DFT results

| Compound | Space group | System | Theory | Result |
|---|---|---|---|---|
| Ta9In3N4 | P63/mcm | - | r2SCAN meta-GGA | E_f -0.74 eV/atom |
| NaLi3Rh2O6 | C2/m | (131) surface | r2SCAN meta-GGA | surface energy 1.02 J/m² |
| LiBa3SiTe4I3 | P63 | Sb on Te's site | r2SCAN meta-GGA | RT width of the acceptor PL band 0.34 eV |
| Ti2TaO2N3 | Cmcm | (041) surface | r2SCAN meta-GGA | surface energy 1.18 J/m² |